elementary step NH$_{3}$* + Cl* ⟶ NH$_{2}$* + HCl* on Cl-precovered Mo(110) at 5.3 Cl per nm², 1.12 nm² cell | harmonic transition-state theory on rev-vdW-DF2 (remark: this method missed its lab check on clean surfaces' barriers; an adsorbed state may be short-lived) | log10 of the reverse rate coefficient in s⁻¹ per surface site at 300 °C, for unit coverages of the reacting species 11.0